Computed values

Q: What does r2SCAN on r2SCAN+rVV10 geometries give for a surface Si atom (bonded to 3 N, and to C of the adsorbate; 0.1 Å below the adsorbate-free surface's top heavy atom) beside the adsorbed product of the step AlMe2(OiPr) → AlMe(OiPr)* + Me* on bare β-Si3N4(0001) (coverage 0.67 per nm²) (remark: the surface is metastable, as it has a lower form; the product may have lower forms)?
A: The ground-state QTAIM charge of Si is 2.99 e and the Q_Bader of Si (final state, incl. core-hole charge) is 2.65 e.

Q: What does r2SCAN on r2SCAN+rVV10 geometries give for a Si atom (in Cl2Si; bonded to 2 Cl, and to 3 O of the surface) of the adsorbed product of the step O-H* + O-SiCl3* → (O)2SiCl2* + HCl (earlier: SiCl4 binds at O-H and loses Cl as HCl) on surface-hydroxylated (0001) α-Al2O3 (areal density of bridging OH = 15.3 nm⁻²) (coverage 0.73 × 10¹⁴ cm⁻²) (remark: the product may have lower forms)?
A: The ground-state QTAIM charge of Si is 3.06 e, the Q_Bader of Si (final state, incl. core-hole charge) is 2.78 e and the number of electrons gained by the adsorbate on core-hole formation from Bader analysis, which overestimates the charge transfer is 0.59.

Task: estimate the r2SCAN on r2SCAN+rVV10 geometries result for a Si atom (in SiH3; bonded to 3 H, and to O of the surface) of the adsorbed product of the step O-H* + SiH3(NiPr2) → O-SiH3* + HNiPr2 on OH/H-terminated AlN(10-10) (one OH on each top-layer Al, one H on each top-layer N) (coverage 1.08 × 10¹⁴ cm⁻²) (remark: the surface is metastable, as it has a lower form; the product may have lower forms).
Answer: ground-state QTAIM charge of Si 2.80 e, Q_Bader of Si (final state, incl. core-hole charge) 2.24 e and number of electrons gained by the adsorbate on core-hole formation from Bader analysis, which overestimates the charge transfer 0.26

Task: estimate the r2SCAN on r2SCAN+rVV10 geometries result for a surface Si atom (bonded to 3 Si, and to Zr of the adsorbate; 0.3 Å above the adsorbate-free surface's top heavy atom) beside reacted ZrCl4 (split into Cl3Zr (on Si) and Cl (on Si)) on clean Si(111)-(2×2) adatom–rest-atom surface (coverage 0.65 × 10¹⁴ cm⁻²) (remark: the real surface's full reconstruction is left out; other products may be lower).
Answer: ground-state QTAIM charge of Si -0.04 e and Q_Bader of Si (final state, incl. core-hole charge) -0.75 e

Task: estimate the r2SCAN on r2SCAN+rVV10 geometries result for a Si atom (in Cl2HO3Si; bonded to O and 2 Cl, and to O of the surface) of the adsorbed product of the step O-SiHCl2* + O3 → O-SiCl2(OOOH)* (earlier: SiHCl3 binds at O-H and loses Cl as HCl) on OH-terminated α-cristobalite SiO2(101) bearing 4.9 single Si–OH groups per square nanometer (coverage 0.61 × 10¹⁴ cm⁻²) (remark: the product may have lower forms).
Answer: ground-state QTAIM charge of Si 3.06 e, Q_Bader of Si (final state, incl. core-hole charge) 2.91 e and number of electrons gained by the adsorbate on core-hole formation from Bader analysis, which overestimates the charge transfer 0.22